Calculated properties

O3 Rb1 Ti1 Tl1 (Cmcm, no. 63) by r²SCAN -> c-axis electron effective mass 1.4 m_e, m$_e$* along a 1.6 m_e, electron effective mass along b 12 m_e
C$_5$H$_{14}$AsF$_3$O$_2$P$_2$ (P-1, no. 2) by r²SCAN+rVV10 -> effective electron mass at 16° to the [011] direction 1.8 m_e, effective electron mass at 13° to the [01−1] direction 1.9 m_e, electron effective mass at 16° from the normal to the bc plane 7.1 m_e
ordered RbNa$_{0.5}$Li$_{0.5}$S (Ibam, no. 72) by r²SCAN+rVV10 -> electron effective mass along b 0.31 m_e, m$_e$* along a 0.33 m_e, c-axis electron effective mass 0.35 m_e
I1 K4 O5 (I4, no. 79) by r²SCAN -> in-plane (ab) electron effective mass 5.8 m_e, c-axis electron effective mass 2.6 m_e
CaCu2SiSe4 (I-42m) by r²SCAN -> in-plane (ab) electron effective mass 0.21 m_e, c-axis electron effective mass 0.18 m_e
marsturite (NaCaMn$_3$Si$_5$O$_{14}$(OH)) by r²SCAN+U -> effective electron mass at 11° to the [1−1−1] direction 0.44 m_e, effective electron mass at 24° to the [1−11] direction 0.45 m_e, effective electron mass at 6° to the [110] direction 0.47 m_e
Ca1 Cu1 O3 Sr1 (Imm2, no. 44) by r²SCAN -> electron effective mass along b 0.73 m_e, c-axis electron effective mass 3.5 m_e, m$_e$* along a 35 m_e
Ag2 F6 Ir1 (C2/m, no. 12) by r²SCAN -> electron effective mass at 9° from the normal to the bc plane 2.7 m_e, electron mass 9° off the c-axis 13 m_e, electron effective mass along b 22 m_e